When migration of the $\mathrm{Cl_{O}}$–$\mathrm{v_{O}}$ pair in alpha-quartz GeO$_2$ (P3$_1$21, no. 152) (path: the lowest for long-range travel along one line, charge +3) is calculated with r²SCAN (remark: the pair may not be bound; a rival form or path lies close; depends on the cell's size; not checked against measurements), the migration volume (positive if pressure raises the barrier) is -16.9 Å^3, the ∂E$_m$/∂ε$_{biax}$ in the (001) plane, tensile strain positive is 13 meV/%, the min. dE_m/dε over orientations (uniaxial stress ∥ [100], tensile ε > 0) is -91 meV/% and the maximum strain derivative of the migration barrier over orientations, uniaxial stress along [100] (tensile strain positive) is 81 meV/%.
When Ar migration by the interstitial mechanism in MgO (Fm-3m) (path: the lowest for long-range travel, charge 0) is calculated with r²SCAN (remark: a rival form or path lies close; not checked against measurements), the migration volume (positive if pressure raises the barrier) is 1.3 Å^3, the biaxial strain sensitivity of the activation energy for migration, (001) plane, tension positive, signed minimum over orientations is -404 meV/%, the biaxial strain sensitivity of the activation energy for migration, (001) plane, tension positive, signed maximum over orientations is 174 meV/%, the min. dE_m/dε over orientations (uniaxial stress ∥ [110], tensile ε > 0) is -235 meV/% and the maximum strain derivative of the migration barrier over orientations, uniaxial stress along [110] (tensile strain positive) is 83 meV/%.